DFT results

* Hf3Ta2Se10 [C2/m], two-dimensional crystal, number of layers: 2: BEEF-vdW work function φ 5.40 eV
* BaAu [Pnma]: rMS-RPBEl N(E) within ~0.2 eV of E_F 0.627 states/eV per atom
* Sc2Pd2Ge [C2/c], (100) surface, 8.5 Å film: DFT (PBEsol) N(E) within ~0.2 eV of E_F 0.675 states/eV per atom
* V5RhPt4 [P4/mmm], (101) face, 10.6 Å thick layer: SOGGA work function φ 4.49 eV
* Rb2NbCl6 [Fm-3m], (111) face, 5.7 Å thick layer: r²SCAN+SOC (remark: doubtful: it includes the strain energy of another functional's geometry) surface formation energy 0.09 J/m^2
* Pd8Au3 [C2/m]: MACE-MPA-0 (machine-learned potential) (remark: without LO-TO splitting) highest Γ-point phonon frequency 174 cm-1
* Al5As3Sb2 [R3m], (11-20) surface, 4.1 Å film: HISS+SOC (remark: doubtful: it includes the strain energy of another functional's geometry) surface formation energy 0.60 J/m^2
* Cs2SeCl6 (cesium hexachloroselenate(IV)) [Fm-3m], (110) face, 3.6 Å thick layer: r2SCAN meta-GGA ionization potential (IP) 6.89 eV
* Cs2UBr6 (dicesium uranium hexabromide) [Fm-3m], (111) face, 6.4 Å thick layer: HSE06 hybrid DFT magnetic moment per atom 0.22 Bohr magnetons per atom
* Hf2AlN MAX phase [P63/mmc], neutral N vacancy, 32-atom cell, from the pure elements: rev-vdW-DF2 (remark: doubtful: it includes the strain energy of another functional's geometry) E_f 5.00 eV
* FrLiPo [P4/nmm], Cu_i^{0}, supercell size: 24 atoms, reference: pure elements: r²SCAN+D4 E_f 3.46 eV
* Rb2CrCl4 [I4/mmm], (100) surface, 7.4 Å film: HSE06 hybrid DFT CBM depth below vacuum 2.66 eV
* Pd4Au4Bi [C2/m]: r2SCAN meta-GGA average volume per atom 17.2 A^3/atom
* In2B25P27 [R3m], far pair: SevenNet-0 (machine-learned potential) pair binding energy (negative = bound) -0.054 eV
* Mn2Fe4PdPtCo4 [C2/m]: r2SCAN meta-GGA E_f -0.25 eV atom⁻¹
* ordered In0.6Al0.4Sb [Cm]: r2SCAN meta-GGA unit-cell edge length a 7.834 Å, lattice parameter b 22.61 Å, length of lattice vector c 4.531 Å